Simulation summary

Compound & Space group & Case & Theory & Remark & Result \\
\hline
Si vacancy on the Si-terminated C49-TiSi$_{2}$(110) surface & - & lowest-energy displacement pattern found for the top atoms in the termination's own unit cell & RPBE & the same calculation in r2SCAN missed its lab check on pure metals' adatoms; its lowest form is 2 × Si vacancy plus Si adatom; uses lower magnetic states in which it wasn't relaxed; another, rearranged cut of this plane is lower; this form of the face wouldn't be stable in equilibrium & migration barrier (along [001]) 0.62 eV; activation energy of diffusion, formation plus migration (along [001], stoichiometric crystal at 300 °C) 0.88 eV; saddle-point energy relative to the unreconstructed defect (along [001]) 0.32 eV \\
Pd2Al3 & P-3m1 & Pd vacancy & PBEsol & the same calculation in r2SCAN missed its lab check on diffusion in compounds & migration barrier (in the basal plane) 2.00 eV; activation energy of diffusion, formation plus migration (in the basal plane, stoichiometric crystal at 300 °C) 2.98 eV \\
yttrium silicide (YSi) & Cmcm, no. 63 & Y–vacancy pair on the Si sublattice & PBEsol & the same calculation in r2SCAN missed its lab check on diffusion in compounds; a lower path may exist & migration barrier (along b) 4.19 eV; activation energy of diffusion, formation plus migration (along b, stoichiometric crystal at 300 °C) 9.59 eV \\
the Ir adatom on fcc Ir(331) & - & ideal cut & PBEsol & the same calculation in r2SCAN missed its lab check & migration barrier (along [-110]) 1.17 eV; activation energy of diffusion, formation plus migration (along [-110]) 2.02 eV; migration barrier (across [-110]) 1.74 eV; activation energy of diffusion, formation plus migration (across [-110]) 2.59 eV \\
adsorbed atomic Cu on the Al-terminated surface of (110)-oriented C2/m CuAl & - & ideal bulk cut, most stable termination, unit cell with β = 125° & PBEsol & the same calculation in r2SCAN missed its lab check on pure metals' adatoms; its lowest form is Cu on Al's site plus Al adatom; a lower path may exist; this ideal face wouldn't be stable in equilibrium & migration barrier (across [1-10]) 0.78 eV; activation energy of diffusion, formation plus migration (across [1-10], stoichiometric crystal at 300 °C) 1.00 eV; migration barrier counted from the lowest metastable state on its path (across [1-10]) 0.57 eV \\
diffusion of the O vacancy along the (101) twin boundary in monoclinic ZrO2 & - & with charge +2 & DD-PBE0 & not checked against measurements; no finite-size charge correction & migration barrier (along [010]) 1.36 eV; migration barrier (along [-101]) 0.77 eV; migration barrier in the easiest direction minus the bulk's 0.03 eV \\
Al$_{3}$Lu intermetallic & Pm-3m, no. 221 & Lu–vacancy pair on the Al sublattice & PBEsol & the same calculation in r2SCAN missed its lab check on diffusion in compounds & migration barrier 1.17 eV; activation energy of diffusion, formation plus migration (stoichiometric crystal at 300 °C) 4.40 eV \\
diamond cubic Si & Fd-3m & In migration by the interstitial mechanism, path: the lowest for long-range travel, charge +1 & PBEsol & - & migration barrier 1.10 eV \\
Si adatom on the MnP-type IrSi(011) surface with Si termination & - & unreconstructed, termination with the lowest surface energy & PBEsol & the same calculation in r2SCAN missed its lab check on pure metals' adatoms; the perfect crystal would probably distort at 0 K; the crystal distorts easily, so it may depend on the cell & migration barrier (along [100]) 1.47 eV; migration barrier (across [100]) 0.54 eV \\
the Al adatom on La-terminated C15 Al2La(331) & - & ideal cut, lowest-energy termination & RPBE & the same calculation in r2SCAN missed its lab check on pure metals' adatoms; this ideal face wouldn't be stable in equilibrium & migration barrier (along [-110]) 0.79 eV; migration barrier counted from the lowest metastable state on its path (along [-110]) 0.57 eV \\
tantalum aluminum carbide (Ta$_{2}$AlC) & P6$_{3}$/mmc, no. 194 & vacancy-mediated migration of W, occupying the Al lattice site, associated with a missing Al atom & r2SCAN & not checked against measurements; activation energies built on it missed their lab check & migration barrier (within the (001) plane) 1.50 eV; top of the highest hop in which the guest moves (above the lowest guest-vacancy pair) 1.50 eV \\
Al vacancy on Zr-terminated P6/mmm Zr4Al3(10-10) & - & unreconstructed, termination with the lowest surface energy & RPBE & the same calculation in r2SCAN missed its lab check on pure metals' adatoms; its lowest form is Zr vacancy plus Zr on Al's site; uses lower magnetic states in which it wasn't relaxed & migration barrier (along [001]) 2.23 eV; activation energy of diffusion, formation plus migration (along [001], stoichiometric crystal at 300 °C) 3.01 eV; migration barrier counted from the lowest metastable state on its path (along [001]) 2.04 eV; migration barrier (across [001]) 1.01 eV; activation energy of diffusion, formation plus migration (across [001], stoichiometric crystal at 300 °C) 1.79 eV; migration barrier counted from the lowest metastable state on its path (across [001]) 0.82 eV \\